First-principles data

crystal  space group  functional  Ti 3d orbital occupancy per atom  occupied Ti 3d band centre relative to EF [eV]  Ta 5d orbital occupancy per atom  C 2p orbital occupancy per atom  occupied C 2p band centre relative to EF [eV]
titanium tantalum carbide (Ti2Ta2C3)  C2/m, #12  r²SCAN  2.8  -2.80  3.8  3.4  -4.34